r2SCAN + spin-orbit coupling run on GaGeAsSe (space group P3m1) (remark: The undoped crystal's own electrons and holes change the coefficient by 10 μV/K or more up to 10¹⁸ per cm³ at 900 K, and the second set's often at heavier doping and lower temperature too. Those values hang on the gap, and on giving electrons and holes the same relaxation time. r2SCAN usually makes a gap too narrow. HSE06 gives these bands a gap of 1.10 eV) finished: Seebeck tensor component Saa at 600 K without doping = -552 μV/K, Seebeck tensor component Saa at 900 K without doping = -406 μV/K, intrinsic Seebeck coefficient along the c axis at 600 K = 335 μV/K, intrinsic Seebeck coefficient along the c axis at 900 K = 242 μV/K
r2SCAN + spin-orbit coupling run on AuAgS (space group P21/m), holes in the valence band (remark: The undoped crystal's own electrons and holes change the coefficient by 10 μV/K or more up to 10¹⁸ per cm³ at 600 K and up to 10¹⁹ at 900 K, and the second set's often at heavier doping and lower temperature too. Those values, of which some even have their sign reversed, hang on the gap, and on giving electrons and holes the same relaxation time. r2SCAN usually makes a gap too narrow. HSE06 gives these bands a gap of 0.75 eV) finished: thermoelectric power (TEP) at 900 K with doping of 1e+18 per cubic centimetre = -57 μV/K, thermoelectric power (TEP) at 900 K with doping of 1e+19 per cubic centimetre = 248 μV/K, thermoelectric power (TEP) at 900 K with doping of 1e+20 per cubic centimetre = 226 μV/K, thermoelectric power (TEP) at 900 K with doping of 1e+21 per cubic centimetre = 97 μV/K
r2SCAN meta-GGA run on NiSmP (space group P63/mmc) finished: heat of formation = -1.31 eV per atom
r2SCAN meta-GGA run on ZnHf5Sb3 (space group P63/mcm) (remark: without LO-TO splitting) finished: top zone-centre optical mode = 214 cm^-1
r2SCAN meta-GGA run on La4CaTe5 (space group I4/mmm) finished: temperature coefficient of resistance (TCR) at 300 K = 0.34 % per K, electrical resistivity at 77 K = 8.7 uOhm cm, electrical resistivity ρ at 300 K of a 8 nm wire oriented along the most favourable of the three axes = 49 uOhm cm, current-weighted electron mean free path at 300 K = 5.0 nm, Drude scattering time τ at 300 K = 8.1 fs, electronic contribution to the thermal conductivity at 300 K (Wiedemann–Franz law) = 18 W/(m K)
r2SCAN+rVV10 run on ZnBa2S3 (space group Pnma), at 600 K finished: cubic anharmonic force as a percentage of the harmonic force at classical thermal displacements = 28, 100 × τ_4ph⁻¹/τ_total⁻¹ for heat-carrying modes = 9, percentage of κ_lat carried by phonon coherences = 19
HSE06 + spin-orbit coupling run on TlCdCl3 (space group Pnma), holes finished: thermoelectric power (TEP) at 900 K with doping of 1e+18 per cubic centimetre = 686 μV/K, thermoelectric power (TEP) at 900 K with doping of 1e+19 per cubic centimetre = 488 μV/K, thermoelectric power (TEP) at 900 K with doping of 1e+20 per cubic centimetre = 289 μV/K, thermoelectric power (TEP) at 900 K with doping of 1e+21 per cubic centimetre = 98 μV/K
r2SCAN meta-GGA run on In4Sn3O12 (space group P1) finished: highest polar longitudinal optical phonon frequency = 715 cm^-1
HSE06 + spin-orbit coupling run on ordered GaSb0.25As0.75 (space group P-43m), holes in the valence band finished: peak relaxation-time-normalized power factor at 300 K = 5.3 ×10¹⁰ W/(m K² s), peak relaxation-time-normalized power factor at 600 K = 20 ×10¹⁰ W/(m K² s), peak relaxation-time-normalized power factor at 900 K = 43 ×10¹⁰ W/(m K² s)
r2SCAN meta-GGA run on FeSb2 (iron diantimonide) (space group Pnnm) finished: Fe root mean square displacement (1D RMSD) at 298 K = 0.071 Å, Sb root mean square displacement (1D RMSD) at 298 K = 0.077 Å
r2SCAN meta-GGA run on Ba2GeO4 (space group Pnma), at 600 K finished: phononic part of the thermal conductivity = 1.0 W/(m K), κ_lat without phonon-isotope scattering = 1.0 W/(m K), phonon thermal conductivity for a grain size of 100 nm = 0.93 W/(m K), lattice heat diffusivity = 0.52 mm²/s, CV = 1.98 MJ/(m³ K), anharmonic phonon line width in % of frequency (heat-capacity-weighted average) = 7.9
r2SCAN + spin-orbit coupling run on TaCu2TlS4 (space group Ama2), n-type carriers finished: peak relaxation-time-normalized power factor at 300 K = 7.1 ×10¹⁰ W/(m K² s), peak relaxation-time-normalized power factor at 600 K = 16 ×10¹⁰ W/(m K² s), peak relaxation-time-normalized power factor at 900 K = 20 ×10¹⁰ W/(m K² s)
r2SCAN and HSE06 run on spinel manganese thiochromite (space group Fd-3m) finished: ε_inf = 7.38, ε_ion = 2.67, refr. index = 2.72, n_max − n_min = 0.000, reflectivity below the band gap = 0.213, clamped-ion polarisability = 20.9 Å³ per formula unit
r2SCAN and r2SCAN+rVV10 run on ordered ZnTe0.5Se0.5 (space group I-42d) finished: εs = 10.0
HSE06 + spin-orbit coupling run on TiSiO4 (titanium orthosilicate) (space group F-43m), n-type carriers finished: thermoelectric power (TEP) at 300 K with doping of 1e+18 per cubic centimetre = -743 μV/K, thermoelectric power (TEP) at 300 K with doping of 1e+19 per cubic centimetre = -545 μV/K, thermoelectric power (TEP) at 300 K with doping of 1e+20 per cubic centimetre = -348 μV/K, thermoelectric power (TEP) at 300 K with doping of 1e+21 per cubic centimetre = -161 μV/K
r2SCAN meta-GGA run on Al3Mo (space group C2/m), at 600 K finished: frequency at 50% cumulative lattice thermal conductivity = 101 cm^-1, frequency at 90% cumulative lattice thermal conductivity = 245 cm^-1
r2SCAN+rVV10 run on CuBiS2 (space group Pnma), at 300 K finished: frequency below which phonons contribute 50% of κL in 100 nm grains = 39 cm^-1, frequency below which phonons contribute 90% of κL in 100 nm grains = 76 cm^-1
r2SCAN meta-GGA run on RuBiSr2O6 (space group P21/c), at 300 K finished: frequency below which phonons contribute 50% of κL in 100 nm grains = 75 cm^-1, frequency below which phonons contribute 90% of κL in 100 nm grains = 413 cm^-1
r2SCAN meta-GGA run on Ba4PtO6 (space group R-3c) finished: average on-site force constant of Ba = 108 N/m, average on-site force constant of Pt = 527 N/m, average on-site force constant of O = 126 N/m
r2SCAN meta-GGA run on Ce3AgSiS7 (space group P63), at 600 K finished: frequency at 50% cumulative lattice thermal conductivity = 42 cm^-1, frequency at 90% cumulative lattice thermal conductivity = 94 cm^-1
r2SCAN meta-GGA run on Pd2Si (dipalladium silicide) (space group Pnma) (remark: without LO-TO splitting) finished: top zone-centre optical mode = 418 cm^-1
HSE06 + spin-orbit coupling run on KP (space group P212121) finished: intrinsic electrical conductivity in the a direction divided by the relaxation time at 900 K = 0.00023 ×10¹⁸ per Ω m s, conductivity-to-relaxation-time ratio (undoped, b direction, 900 K) = 2.9e-05 ×10¹⁸ per Ω m s, σcc/τ at zero doping and T = 900 K = 6.5e-05 ×10¹⁸ per Ω m s
r2SCAN + spin-orbit coupling run on CrMg2CaN4 (space group Pmn21) finished: Seebeck tensor component Saa at 900 K without doping = -103 μV/K, thermopower S (undoped, b direction, 900 K) = 702 μV/K, intrinsic Seebeck coefficient along the c axis at 900 K = -547 μV/K
r2SCAN + spin-orbit coupling run on HgAg2GeTeS3 (space group Cm) (remark: The undoped crystal's own electrons and holes change the coefficient by 10 μV/K or more up to 10¹⁸ per cm³ at 300 K, up to 10¹⁹ at 600 K and up to 10²⁰ at 900 K, and the second set's often at heavier doping and lower temperature too. Those values, of which some even have their sign reversed, hang on the gap, and on giving electrons and holes the same relaxation time. r2SCAN usually makes a gap too narrow. HSE06 gives these bands a gap of 0.80 eV) finished: intrinsic thermopower along the most conductive direction at 300 K = -129 μV/K, intrinsic thermopower along the most conductive direction at 600 K = -21 μV/K, intrinsic thermopower along the most conductive direction at 900 K = 3 μV/K, thermoelectric power of the undoped crystal along its second-best conducting axis at 300 K = -367 μV/K, thermoelectric power of the undoped crystal along its second-best conducting axis at 600 K = -204 μV/K, thermoelectric power of the undoped crystal along its second-best conducting axis at 900 K = -169 μV/K
r2SCAN meta-GGA run on MgIn2B2O6 (space group P-1), at 300 K finished: frequency below which phonons contribute 50% of κL in 100 nm grains = 72 cm^-1, frequency below which phonons contribute 90% of κL in 100 nm grains = 229 cm^-1
HSE06 + spin-orbit coupling run on Sc2GeSe4 (space group Fd-3m), electrons finished: thermoelectric power (TEP) at 600 K with doping of 1e+18 per cubic centimetre = -724 μV/K, thermoelectric power (TEP) at 600 K with doping of 1e+19 per cubic centimetre = -526 μV/K, thermoelectric power (TEP) at 600 K with doping of 1e+20 per cubic centimetre = -329 μV/K, thermoelectric power (TEP) at 600 K with doping of 1e+21 per cubic centimetre = -145 μV/K
r2SCAN + spin-orbit coupling run on Sn2TiBa3O9 (space group P-3m1), holes in the valence band finished: thermoelectric power (TEP) at 900 K with doping of 1e+18 per cubic centimetre = 838 μV/K, thermoelectric power (TEP) at 900 K with doping of 1e+19 per cubic centimetre = 639 μV/K, thermoelectric power (TEP) at 900 K with doping of 1e+20 per cubic centimetre = 441 μV/K, thermoelectric power (TEP) at 900 K with doping of 1e+21 per cubic centimetre = 243 μV/K
r2SCAN + spin-orbit coupling run on PdCs2I2Cl4 (space group I4/mmm), n-type carriers (remark: The undoped crystal's own electrons and holes change the coefficient by 10 μV/K or more up to 10¹⁹ per cm³ at 900 K, and the second set's often at heavier doping and lower temperature too. Those values hang on the gap, and on giving electrons and holes the same relaxation time. r2SCAN usually makes a gap too narrow. HSE06 gives these bands a gap of 1.30 eV) finished: peak relaxation-time-normalized power factor at 300 K = 22 ×10¹⁰ W/(m K² s), peak relaxation-time-normalized power factor at 600 K = 56 ×10¹⁰ W/(m K² s), peak relaxation-time-normalized power factor at 900 K = 78 ×10¹⁰ W/(m K² s)
r2SCAN meta-GGA run on AgInW2O8 (silver indium tungsten oxide) (space group P2/c) finished: heat of formation = -1.98 eV per atom
r2SCAN+U+rVV10 run on CsTi2Cl7 (space group P21/m), at 600 K finished: cubic anharmonic force as a percentage of the harmonic force at classical thermal displacements = 30, 100 × τ_4ph⁻¹/τ_total⁻¹ for heat-carrying modes = 24, percentage of κ_lat carried by phonon coherences = 40
r2SCAN meta-GGA run on Ag2Sr2TeSeF2 (space group P4mm) finished: Ag root mean square displacement (1D RMSD) at 0 K = 0.051 Å, Sr root mean square displacement (1D RMSD) at 0 K = 0.043 Å, Te root mean square displacement (1D RMSD) at 0 K = 0.040 Å, Se root mean square displacement (1D RMSD) at 0 K = 0.045 Å, F root mean square displacement (1D RMSD) at 0 K = 0.064 Å
HSE06 + spin-orbit coupling run on double perovskite tricalcium tungstate, holes in the valence band (remark: The holes are so heavy that they may hop rather than move in bands, which the calculation assumes) finished: thermoelectric power (TEP) at 300 K with doping of 1e+18 per cubic centimetre = 783 μV/K, thermoelectric power (TEP) at 300 K with doping of 1e+19 per cubic centimetre = 585 μV/K, thermoelectric power (TEP) at 300 K with doping of 1e+20 per cubic centimetre = 388 μV/K, thermoelectric power (TEP) at 300 K with doping of 1e+21 per cubic centimetre = 196 μV/K